First-principles data

[hybrid DFT (HSE06)] monoclinic zirconium dioxide, N-La pair (NO–LaZr), -1 charge state, spin-1/2, at the O site with 4 Zr neighbors at an average distance of 2.21 Å, near-C1 symmetry (remark: this charge is never the stable one): sum of La atomic spin populations = 0.05 electrons, sum of N atomic spin populations = 0.82 electrons, sum of O atomic spin populations = 0.14 electrons, sum of Zr atomic spin populations = -0.01 electrons